First-principles data

When ScZn4 (I4/mmm) is calculated with PET-MAD-S 1.6 (machine-learned potential), the ΔEf is -0.25 eV per atom.
We ran SevenNet-l3i5 (machine-learned potential) on ScBi2AlO6 (R3) and found that its ΔEf is -2.09 eV per atom.